DFT (PBEsol) gives a P dopant on a Sb site (8-fold site) in hexagonal Zr₅Sb₄ (space group P6₃/mcm, No. 193) (1/16 substitution) a substitution energy of -1.87 eV.
r2SCAN meta-GGA gives Cl substituting for S (next to 2 Ba, 3 K and 1 Th) in K2BaThS4 (space group P2/m) (1 in 16) a substitution energy of 0.32 eV.
HSE06+D3(BJ) predicts that a Na dopant on an In site (6-fold site) in rhombohedral In₃Se₄ (space group R3̄m, No. 166) (1/12 substitution) (remark: doubtful) has a substitution energy of -1.54 eV.
HSE06 hybrid DFT predicts that a Sn dopant on a Cu site (site 2 of 3) in orthorhombic Sr₄Cu₃Ga (space group Pmm2, No. 25) (1/12 substitution) (remark: doubtful: it includes the strain energy of another functional's geometry) has a substitution energy of -1.45 eV.
DFT-LDA gives a Cd dopant on an Au site in hexagonal Hf₃Ir₂Au₃ (space group P6̄2m, No. 189) (1/9 substitution) (remark: doubtful: it includes the strain energy of another functional's geometry) a substitution energy of 0.46 eV.
PET-MAD-S 1.6 (machine-learned potential) gives a S dopant on a P site in trigonal BaYP₂O₈ (space group P3̄m1, No. 164) (1/6 substitution) a substitution energy of 1.11 eV.
HSE06 hybrid DFT gives a Bi dopant on a S site (next to 4 Ag and 2 Y) in monoclinic CaYAgS₃ (space group C2/m, No. 12) (1/18 substitution) (remark: doubtful: it includes the strain energy of another functional's geometry) a substitution energy of 3.06 eV.
HSE06 hybrid DFT gives a Ga dopant on an Al site (next to 6 Rh and 2 Ru) in orthorhombic RuRh₅Al₆ (space group Immm, No. 71) (1/12 substitution) a substitution energy of 0.85 eV.
r²SCAN+SOC gives a Bi dopant on a S site in chalcopyrite copper indium disulfide (space group I4̄2d, No. 122) (1/16 substitution) a substitution energy of 2.41 eV.
mBEEF predicts that a Mn dopant on a vanadium site in trigonal TiVMo₂N₄ (space group P3m1, No. 156) (1/4 substitution) (remark: doubtful: it includes the strain energy of another functional's geometry) has a substitution energy of 1.48 eV.
r2SCAN meta-GGA gives a Ta dopant on a vanadium site in tetragonal Ti₂VMo₅ (space group I4/mmm, No. 139) (1/4 substitution) a substitution energy of -0.20 eV.
r2SCAN meta-GGA predicts that a Ni dopant on a Cu site (next to 1 Co, 1 Cu and 6 Sn) in trigonal CoAu₂Cu₃Sn₆ (space group P3m1, No. 156) (1/9 substitution) has a substitution energy of -0.39 eV.
r2SCAN meta-GGA gives a Sb dopant on a Te site in tetragonal manganese monotelluride (space group I4̄m2, No. 119) (1/16 substitution) (remark: doubtful: the cells may be in different spin or electronic states, so their differences needn't come from the stated change) a substitution energy of 2.04 eV.
HSE06 hybrid DFT gives a Tl dopant on a Hg site in orthorhombic Cu₂HgSiSe₄ (space group Pmn2₁, No. 31) (1/4 substitution) (remark: doubtful: it includes the strain energy of another functional's geometry) a substitution energy of 0.62 eV.
PET-OMat-S (machine-learned potential) predicts that an Ag dopant on a Cu site in tetragonal CuAl₆ (space group I4/mmm, No. 139) (1/5 substitution) has a substitution energy of 0.50 eV.
optPBE-vdW gives a Zn dopant on a Cu site (11-fold site) in triclinic BaCu₈P₄ (space group P1̄, No. 2) (1/16 substitution) (remark: doubtful: it includes the strain energy of another functional's geometry) a substitution energy of 0.06 eV.
rev-vdW-DF2 gives a Zr dopant on a Hf site (4-fold site) in trigonal Hf₆PdAs₂ (space group P31m, No. 157) (1/18 substitution) (remark: doubtful: it includes the strain energy of another functional's geometry) a substitution energy of 0.01 eV.
r2SCAN meta-GGA predicts that Ge substituting for Si (site 1 of 2) in CaLaAgSi3 (space group Fmmm) (1 in 12) has a substitution energy of -0.02 eV.
rVV10 gives a Nb dopant on a Ta site (next to 4 S and 2 Se) in orthorhombic Ta₃MoS₆Se₂ (space group Imm2, No. 44) (1/6 substitution) a substitution energy of -0.10 eV.
r²SCAN+SOC predicts that an Al dopant on a Si site in orthorhombic dimagnesium silicide (space group Pnma, No. 62) (1/16 substitution) (remark: doubtful: it includes the strain energy of another functional's geometry) has a substitution energy of 1.00 eV.
HSE06 hybrid DFT predicts that a Mg dopant on a Ba site in rhombohedral barium metatitanate (space group R3m, No. 160) (1/9 substitution) has a substitution energy of 2.54 eV.
HSE06 hybrid DFT gives a Ni dopant on a Fe site in trigonal Sr₃TiFe₂O₉ (space group P3̄m1, No. 164) (1/6 substitution) (remark: doubtful: it includes the strain energy of another functional's geometry) a substitution energy of 2.29 eV.
HSE06 hybrid DFT gives a Be dopant on an In site in inverse perovskite Sc₃InN (1/8 substitution) (remark: doubtful: it includes the strain energy of another functional's geometry) a substitution energy of 1.51 eV.
WC gives a S dopant on an O site (site 2 of 3) in monoclinic BaSrRhO₃ (space group C2/m, No. 12) (1/18 substitution) (remark: doubtful: it includes the strain energy of another functional's geometry) a substitution energy of 2.29 eV.
WC predicts that a Pb dopant on an In site (site 1 of 2) in trigonal Sr₉In₃O₂ (space group P3̄, No. 147) (1/9 substitution) (remark: doubtful: it includes the strain energy of another functional's geometry) has a substitution energy of -0.82 eV.
MACE-MPA-0 (machine-learned potential) gives Rh substituting for Co in B2 CoAl (space group Pm-3m) (1 in 16) a substitution energy of -0.78 eV.
r2SCAN meta-GGA gives an Au dopant on a Rh site (site 1 of 2) in cubic Ti₆Rh₇Al₁₆ (space group Fm3̄m, No. 225) (1/7 substitution) a substitution energy of 1.04 eV.
HSE06 hybrid DFT gives a Hg dopant on a Ga site (site 1 of 3) in tetragonal Ca₄MgGa₃ (space group P4/mmm, No. 123) (1/12 substitution) a substitution energy of -0.27 eV.
DFT (PBEsol) gives a Re dopant on a Co site in rhombohedral PtCoO₂ (space group R3̄m, No. 166) (1/7 substitution) (remark: doubtful: two programs disagree under PBEsol) a substitution energy of 2.29 eV.
BLYP predicts that a Cd dopant on a Ga site in tetragonal MgGa₂SnAs₄ (space group I4̄2m, No. 121) (1/10 substitution) (remark: doubtful: it includes the strain energy of another functional's geometry) has a substitution energy of 0.77 eV.
DFT-LDA predicts that a Br dopant on a P site in wurtzite gallium monophosphide (space group P6₃mc, No. 186) (1/18 substitution) (remark: doubtful: it includes the strain energy of another functional's geometry) has a substitution energy of 1.78 eV.
rVV10 predicts that Sn substituting for Al (site 9 of 9) in InAl9Sb10 (space group P1) (1 in 18) (remark: doubtful: it includes the strain energy of another functional's geometry) has a substitution energy of 1.06 eV.